Computed values

## Cu3CoNi2P3 [Amm2], -1.5% biaxial strain in the (010) plane
GGA-PBE results
DOS at the Fermi level: 0.521 states/eV per atom
strain-induced change in total energy: 3.829 meV per atom

## ordered PtGe0.5Si0.5 [Pmn21], +1% biaxial strain in the (010) plane
GGA-PBEsol results
DOS at the Fermi level: 0.233 states/eV per atom
strain-induced change in total energy: 2.452 meV per atom
mean in-plane stress (negative in compression): 2.294 GPa

## hexagonal diamond elemental tin [P63/mmc]
GGA-PBEsol results
DOS at the Fermi level: 0.035 states/eV per atom

## cubic Laves phase TiCo2, +1.5% uniaxial strain along [001]
GGA-PBEsol results
DOS at the Fermi level: 1.469 states/eV per atom
strain-induced change in total energy: 1.830 meV per atom
uniaxial stress σ (positive in tension): 3.784 GPa

## NiIrZnSi [F-43m], at 6 GPa
PBE+SOC results
DOS at the Fermi level: 0.524 states/eV per atom
average band velocity magnitude at EF: 5.845 10⁵ m/s

## TaTiSi2 [R-3m]
GGA-PBEsol results
DOS at the Fermi level: 0.649 states/eV per atom
average band velocity magnitude at EF: 4.705 10⁵ m/s

## Nb2S5 [Cmmm]
LDA results
DOS at the Fermi level: 0.629 states/eV per atom

## Cs2AuSbCl6 [P4/mmm]
GGA-PBE results
remark: doubtful: the k-mesh, or the interpolation on it, may be too coarse
DOS at the Fermi level: 0.180 states/eV per atom

## Pd5Co3Ni2 [Cmmm]
LDA results
DOS at the Fermi level: 1.448 states/eV per atom
electron spin polarization in an energy window around EF: -77.66 %
maximum atom-resolved spin moment: 1.917 μB

## zinc silicon nitride [P-6m2]
r²SCAN results
DOS at the Fermi level: 0.251 states/eV per atom
average band velocity magnitude at EF: 5.367 10⁵ m/s

## rock-salt titanium(IV) carbide [Fm-3m]
optB86b-vdW results
DOS at the Fermi level: 0.153 states/eV per atom
average band velocity magnitude at EF: 5.623 10⁵ m/s

## RuSi2 [Fm-3m]
optB88-vdW results
DOS at the Fermi level: 0.872 states/eV per atom
average band velocity magnitude at EF: 5.076 10⁵ m/s